Within HSE06 ΔSCF on r2SCAN+rVV10 geometries, a C atom (in a molecule with no bond to the surface; bonded to H, N and C; one of 2 alike) of intact adsorbed pyridine on α-cristobalite SiO2(101) slab terminated by 2.4 Me3SiO and 2.4 OH groups per nm² of surface (coverage 0.61 per nm²) (remark: its lab check passed, but had no case like this; one of several forms of this termination) is found to have a C 1s binding energy (referenced to the vacuum level of the adsorbate-free surface, calibrated to one measured line) of 290.97 eV.